First-principles data

Ga$_2$LaMgNi$_2$ (P$\bar{3}$m1), (0001) in-plane biaxial strain of +2.4% | PBEsol (remark: doubtful) | total energy per atom referenced to zero strain 11.67 meV atom⁻¹
YSn3N4 (P63/mmc) | r²SCAN | enthalpy of formation -0.12 eV atom⁻¹
indium(III) telluride (I4$_1$md) | r²SCAN | hole conductivity effective mass (directional harmonic mean) 0.400 mₑ; vs measured: In2Te3 (α, F-43m): hole mass = 1.23 m_e
CH$_3$BCl$_5$NSi (P2$_1$/m) | LDA | average electron effective mass 2.34 mₑ